DFT results

Formula; Symmetry; Case; Theory; Remark; Result
BaS₂Sn; Pm; -; r²SCAN; without LO-TO splitting; maximum zone-center phonon frequency (no LO-TO splitting) 297 cm^-1
Hg₂MgSe₄Zn; R3m; +1.6% uniaxial strain along [0001]; rVV10; -; volume per atom 28.4 Å³/atom